DFT results

With r2SCAN meta-GGA, we obtain for the interface between CoTa and amorphous HfO2 (remark: a learned potential made the glass) a vacuum work function of the electrode cleaved from the insulator of 4.02 eV and an unrelaxed Wad of 3.28 J m-2.
With r2SCAN meta-GGA, we obtain for the interface between Mg3Ru and amorphous ZrO2 (remark: a learned potential made the glass) a vacuum work function of the electrode cleaved from the insulator of 3.39 eV.
With r2SCAN meta-GGA, we obtain for the interface between Hf3Au and amorphous HfSiO4 (remark: a learned potential made the glass) a vacuum work function of the electrode cleaved from the insulator of 3.58 eV and an unrelaxed Wad of 2.42 J m-2.
Calculations on IrLu on amorphous Al2O3 with r2SCAN meta-GGA (remark: a learned potential made the glass) yield a vacuum work function of the electrode cleaved from the insulator of 2.99 eV and an unrelaxed Wad of 2.74 J m-2.
With r2SCAN meta-GGA, we obtain for the interface between IrY and amorphous HfSiO4 (remark: a learned potential made the glass) a vacuum work function of the electrode cleaved from the insulator of 2.74 eV and an unrelaxed Wad of 2.24 J m-2.